Calculated properties

r²SCAN predicts that TlInCl₄Br₂ [P1] (remark: doubtful: it includes the strain energy of another functional's geometry) has an energy of mixing from TlCl2Br and InCl2Br in the Cm structure of 0.014 meV/atom.